Compound	Space group	System	Method	Ionization energy [eV]
PbSnSeTe	R3m, #160	(11$\bar{2}$0) slab, 8.8 Å thick film	DFT (PBEsol)	4.61
AlVO4	I-4m2	(100) surface, 7.4 Å film	DFT-LDA	8.33